{"formula": "Sn₃GeSi₂N₈", "sg": "#160", "case": "neutral antisite silicon on the nitrogen sublattice (next to 1 Ge), periodic cell with 28 atoms", "xc": "HSE06", "remark": "doubtful", "total magnetic moment per cell [μB]": 1, "maximum spin magnetic moment on a single atom [μB]": 0.176}